DFT results

[DFT (r2SCAN)] Ge3 Mg2 O8 (space group No. 12): me* = 0.35 m_e